Calculated properties

Ge(100)-(2×1):H (one H per dimer atom) with 3.1 O per nm² adsorbed, removal of one surface atom as GeO(g), 1.28 nm² surface cell; HSE06//r2SCAN+rVV10 (remark: not checked against measurements; a rebuilt layer, which a real surface needn't reach; an upper bound); energy required for removal at the least strongly held site found, any ligands being taken from the surface 3.86 eV
clean Au(100) surface after uptake of 17.8 H atoms/nm², removal of one surface atom as AuH(g), 1.34 nm² surface cell; RPBE//r2SCAN+rVV10 (remark: not checked against measurements; a rebuilt layer, which a real surface needn't reach; an upper bound); energy required for removal at the least strongly held site found, any ligands being taken from the surface 1.39 eV
clean Ag(111) surface after uptake of 4.6 N atoms/nm², removal of one surface atom as Ag(g), 0.86 nm² surface cell; rev-vdW-DF2//r2SCAN+rVV10 (remark: not checked against measurements; a rebuilt layer, which a real surface needn't reach; an upper bound; r2SCAN+rVV10's magnetism here may be an artefact); energy required for removal at the least strongly held site found, any ligands being taken from the surface 2.30 eV
initially clean, siloxane-capped alpha-quartz SiO₂(0001) after adsorption of 2.8 × 10¹⁴ HBr molecules/cm², removal of one surface atom as H2O(g), 1.44 nm² surface cell; RPBE//r2SCAN+rVV10 (remark: not checked against measurements; a rebuilt layer, which a real surface needn't reach; an upper bound); energy required for removal at the least strongly held site found, any ligands being taken from the surface 0.57 eV
clean Rh(100) surface after uptake of 7.0 Br atoms/nm², removal of one surface atom as Rh(g), 1.15 nm² surface cell; rev-vdW-DF2//r2SCAN+rVV10 (remark: not checked against measurements; an upper bound; its electronic state is in doubt; r2SCAN+rVV10's magnetism here may be an artefact); energy required for removal at the least strongly held site found, any ligands being taken from the surface 6.13 eV
initially bare monoclinic WO3(001), after adsorbing 1.8 HBr per nm², removal of one surface atom as WO2Br2(g), 1.08 nm² cell; rev-vdW-DF2//r2SCAN+rVV10 (remark: not checked against measurements; an upper bound); energy required for removal at the least strongly held site found, any ligands being taken from the surface 3.84 eV
InP(110) surface carrying 2.7 adsorbed chlorine atoms per nm², with no adsorbates beforehand, removal of one surface atom as PCl3(g), 1.47 nm² surface cell; RPBE//r2SCAN+rVV10 (remark: not checked against measurements; a rebuilt layer, which a real surface needn't reach; an upper bound); energy required for removal at the least strongly held site found, any ligands being taken from the surface 2.78 eV
rearranged form of bare C54-TiSi2(001), after adsorbing 30.6 F per nm², removal of one surface atom as TiF3(g), 1.57 nm² cell; rev-vdW-DF2//r2SCAN+rVV10 (remark: not checked against measurements; a rebuilt layer, which a real surface needn't reach; an upper bound; r2SCAN+rVV10's magnetism here may be an artefact); energy required for removal at the least strongly held site found, any ligands being taken from the surface 1.79 eV
initially bare 4H-SiC(11-20), after adsorbing 7.5 H per nm², removal of one surface atom as SiH(g), 1.07 nm² cell; RPBE//r2SCAN+rVV10 (remark: not checked against measurements; an upper bound); energy required for removal at the least strongly held site found, any ligands being taken from the surface 7.09 eV
initially bare Pd(111), after adsorbing 1.3 Cl per nm², removal of one surface atom as Pd(g), 0.79 nm² cell; r2SCAN+rVV10 (remark: not checked against measurements; an upper bound; its electronic state is in doubt; r2SCAN+rVV10's magnetism here may be an artefact); energy required for removal at the least strongly held site found, any ligands being taken from the surface 5.37 eV
hexagonal La₂O₃(0001) with 7.5 HF nm⁻² adsorbed on the initially clean surface, removal of one surface atom as LaF3(g), 1.20 nm² surface cell; r2SCAN+rVV10 (remark: not checked against measurements; a rebuilt layer, which a real surface needn't reach; an upper bound); energy required for removal at the least strongly held site found, any ligands being taken from the surface 8.53 eV
surface of amorphous Al₂O₃, initially clean, with HBr adsorbed at an areal density of 9.9 nm⁻², removal of one surface atom as H2O(g), 1.11 nm² surface cell; HSE06//r2SCAN+rVV10 (remark: not checked against measurements; a rebuilt layer, which a real surface needn't reach; an upper bound; one patch of a glass that a learned potential made); energy required for removal at the least strongly held site found, any ligands being taken from the surface 1.71 eV
HBr/GaAs(110) (0.7 molecules nm⁻² adsorbed on the clean surface), removal of one surface atom as GaBr(g), 1.35 nm² surface cell; RPBE//r2SCAN+rVV10 (remark: not checked against measurements; an upper bound); energy required for removal at the least strongly held site found, any ligands being taken from the surface 1.44 eV
hydroxylated MgO(111), with 13.1 bridging OH per nm², after replacing 3.3 OH per nm² by F, removal of one surface atom as MgF2(g), 0.92 nm² cell; RPBE//r2SCAN+rVV10 (remark: not checked against measurements; an upper bound); energy required for removal at the least strongly held site found, any ligands being taken from the surface 5.73 eV
initially bare Si0.5Ge0.5(100), with buckled dimers (p(2×2)), after adsorbing 1.6 O per nm², removal of one surface atom as Si(g), 1.23 nm² cell; r2SCAN+rVV10 (remark: not checked against measurements; a rebuilt layer, which a real surface needn't reach; an upper bound; one random arrangement of the alloy); energy required for removal at the least strongly held site found, any ligands being taken from the surface 6.31 eV
clean Ru(10-10) surface after uptake of 8.7 I atoms/nm², removal of one surface atom as RuI3(g), 0.92 nm² surface cell; r2SCAN+rVV10 (remark: not checked against measurements; an upper bound; its electronic state is in doubt; r2SCAN+rVV10's magnetism here may be an artefact); energy required for removal at the least strongly held site found, any ligands being taken from the surface 6.20 eV
TiO₂(001) (anatase, initially bare) after HCl adsorption to a surface coverage of 7.0 per square nanometer, removal of one surface atom as H2O(g), 1.28 nm² surface cell; HSE06//r2SCAN+rVV10 (remark: not checked against measurements; a rebuilt layer, which a real surface needn't reach; an upper bound; the starting surface has a lower form); energy required for removal at the least strongly held site found, any ligands being taken from the surface 0.96 eV
SrO-terminated tetragonal SrTiO₃ (001), bare before modification, with 5.0 O/nm² substituted by 2 F each, removal of one surface atom as SrF2(g), 1.21 nm² surface cell; r2SCAN+rVV10 (remark: not checked against measurements; a rebuilt layer, which a real surface needn't reach; an upper bound); energy required for removal at the least strongly held site found, any ligands being taken from the surface 5.25 eV
In₀.₅Ga₀.₅As(110) surface carrying 4.1 adsorbed chlorine atoms per nm², with no adsorbates beforehand, removal of one surface atom as GaCl3(g), 1.46 nm² surface cell; HSE06//r2SCAN+rVV10 (remark: not checked against measurements; a rebuilt layer, which a real surface needn't reach; an upper bound; the alloy is an ordered stand-in); energy required for removal at the least strongly held site found, any ligands being taken from the surface 1.83 eV
initially bare diamond(100), with symmetric dimers (2×1), after adsorbing 4.0 HF per nm², removal of one surface atom as CF4(g), 1.01 nm² surface cell; RPBE//r2SCAN+rVV10 (remark: not checked against measurements; an upper bound; r2SCAN+rVV10's magnetism here may be an artefact); energy required for removal at the least strongly held site found, any ligands being taken from the surface 11.74 eV
H-adsorbed β-Si₃N₄(10-10) (6.0 atoms/nm² added to the pristine surface), removal of one surface atom as NH3(g), 1.32 nm² surface cell; rev-vdW-DF2//r2SCAN+rVV10 (remark: not checked against measurements; a rebuilt layer, which a real surface needn't reach; an upper bound); energy required for removal at the least strongly held site found, any ligands being taken from the surface 4.61 eV
ZrN(100) surface carrying 14.3 adsorbed fluorine atoms per nm², with no adsorbates beforehand, removal of one surface atom as NF3(g), 0.84 nm² surface cell; rev-vdW-DF2//r2SCAN+rVV10 (remark: not checked against measurements; a rebuilt layer, which a real surface needn't reach; an upper bound; the slab may be too thin); energy required for removal at the least strongly held site found, any ligands being taken from the surface 11.66 eV
S adsorbed on clean Si(100)-p(2×2) with tilted dimers, 6.8 atoms/nm², removal of one surface atom as SiS(g), 1.18 nm² surface cell; HSE06//r2SCAN+rVV10 (remark: not checked against measurements; a rebuilt layer, which a real surface needn't reach; an upper bound); energy required for removal at the least strongly held site found, any ligands being taken from the surface 3.99 eV
surface of amorphous InGaZnO₄, initially clean, with HBr adsorbed at an areal density of 7.7 nm⁻², removal of one surface atom as InBr3(g), 1.16 nm² surface cell; rev-vdW-DF2//r2SCAN+rVV10 (remark: not checked against measurements; a rebuilt layer, which a real surface needn't reach; an upper bound; one patch of a glass that a learned potential made); energy required for removal at the least strongly held site found, any ligands being taken from the surface 2.16 eV
initially bare Ir(111), after adsorbing 15.7 H per nm², removal of one surface atom as IrH(g), 0.76 nm² cell; rev-vdW-DF2//r2SCAN+rVV10 (remark: not checked against measurements; an upper bound); energy required for removal at the least strongly held site found, any ligands being taken from the surface 8.31 eV
GaN(10-10) surface carrying 18.3 adsorbed hydrogen atoms per nm², with no adsorbates beforehand, removal of one surface atom as NH3(g), 0.99 nm² surface cell; r2SCAN+rVV10 (remark: not checked against measurements; a rebuilt layer, which a real surface needn't reach; an upper bound); energy required for removal at the least strongly held site found, any ligands being taken from the surface 2.62 eV
AlN (10-10) slab with every top Al bonded to one NH₂ and every top N to one H, plus 6.5 adsorbed HF per nm², removal of one surface atom as AlF3(g), 0.93 nm² surface cell; rev-vdW-DF2//r2SCAN+rVV10 (remark: not checked against measurements; an upper bound); energy required for removal at the least strongly held site found, any ligands being taken from the surface 4.16 eV
3.0 HCl/nm² adsorbed on hydroxylated monoclinic ZrO₂(-111) with an initial bridging-OH coverage of 4.5 nm⁻², removal of one surface atom as H2O(g), 1.33 nm² surface cell; rev-vdW-DF2//r2SCAN+rVV10 (remark: not checked against measurements; a rebuilt layer, which a real surface needn't reach; an upper bound); energy required for removal at the least strongly held site found, any ligands being taken from the surface 1.18 eV
amorphous Si₂N₂O whose surface holds 1.7 NH₂, 3.4 OH and 3.4 NH per nm², following adsorption of 3.4 HCl per nm², removal of one surface atom as SiCl4(g), 1.18 nm² surface cell; HSE06//r2SCAN+rVV10 (remark: not checked against measurements; a rebuilt layer, which a real surface needn't reach; an upper bound; one patch of a glass that a learned potential made; the starting surface has a lower form); energy required for removal at the least strongly held site found, any ligands being taken from the surface 5.47 eV
CoSi₂(111) with Si–Co–Si trilayer termination and 12.8 S atoms nm⁻² adsorbed on the initially clean surface, removal of one surface atom as SiS(g), 1.10 nm² surface cell; RPBE//r2SCAN+rVV10 (remark: not checked against measurements; a rebuilt layer, which a real surface needn't reach; an upper bound); energy required for removal at the least strongly held site found, any ligands being taken from the surface 2.25 eV
fluorinated bixbyite Y2O3(111), with 3.1 bridging F per nm², after adsorbing 1.0 HF per nm², removal of one surface atom as H2O(g), 1.94 nm² cell; rev-vdW-DF2//r2SCAN+rVV10 (remark: not checked against measurements; an upper bound); energy required for removal at the least strongly held site found, any ligands being taken from the surface 4.01 eV
NiSi(010) (Pnma, b < a and b < c) with 21.3 O atoms per nm² adsorbed on the clean surface, removal of one surface atom as SiO(g), 1.13 nm² surface cell; RPBE//r2SCAN+rVV10 (remark: not checked against measurements; a rebuilt layer, which a real surface needn't reach; an upper bound; the starting surface has a lower form); energy required for removal at the least strongly held site found, any ligands being taken from the surface 5.93 eV